Calculated properties

When the (100) surface of Ti2VSi2 [P4/mbm] (9.6 Å film) is calculated with LDA (remark: doubtful: it includes the strain energy of another functional's geometry), the surface energy is 3.03 J/m2.